Calculated properties

Mo3Sr4O10 in I4/mmm, no. 139; r2SCAN+rVV10; bulk modulus K 172 GPa
CuRb2Br5 in I4mm, no. 107; r2SCAN+rVV10; bulk modulus K 18 GPa
TiCd in P4/nmm; PBEsol; bulk modulus K 96 GPa
Ti2HfC2 in R-3m, no. 166; r2SCAN; bulk modulus K 162 GPa
B2 TiZn in Pm-3m; r2SCAN; bulk modulus K 126 GPa
HfSrSiO5 in C2/c, no. 15; r2SCAN+rVV10; bulk modulus K 126 GPa
Ti8C3N4 in R-3m, no. 166; r2SCAN; bulk modulus K 255 GPa
Cu2AgSbS4 in Pmn2_1, no. 31; r2SCAN; bulk modulus K 68 GPa